First-principles data

When an O atom (neighbours Ga at 1.86 Å (which has 4 O), Ga at 1.86 Å (4 O), Ga at 2.08 Å (5 O), Zn at 2.38 Å (4 O); 3.11 Å from the defect) at an O vacancy holding one H (charge -1; as H on metal; the missing O was bonded to 1 In, 1 Ga and 1 Zn; nearest metals Zn at 2.2 Å, Ga at 2.2 Å, In at 2.5 Å, Ga at 2.8 Å and Zn at 3.1 Å) in amorphous In-Ga-Zn-O (In:Ga:Zn = 1:4:1) is calculated with HSE06 ΔSCF on r²SCAN geometries (remark: not checked against measurements; a learned potential made the glass; it may ionize in a larger cell; metals trap two of the electrons, and in HSE06 such forms are almost never as stable as charge +1; without the cell's charged background, about 0.2 eV higher per unit of positive charge), the core-level O 1s binding-energy shift (relative to its element's mean in the defect-free film) is 0.50 eV.

We ran r²SCAN ΔSCF on an O atom (bonded to 2 Al at 1.84 to 1.88 Å and 2 W at 2.14 to 2.23 Å; 2.8 Å from the defect's centre; 1.7 Å into the amorphous Al2O3 from the electrode's outer plane) at H on O's site (1.5 Å into the amorphous Al2O3 from the electrode's outer plane) in a stack of amorphous Al2O3 between W(110) electrodes with 6.2 more O per nm² (remark: atoms' shifts narrowly missed their lab check; one small model of the interface; the stack has a lower, rebuilt form; includes a wider rearrangement of the stack; atoms move off their sites; the shift's zero is unsure by a few tenths of an eV) and found that its core-level O 1s binding-energy shift (relative to the mean line 3 to 5.5 Å from the metal in the amorphous Al2O3 without the defect) is -0.61 eV.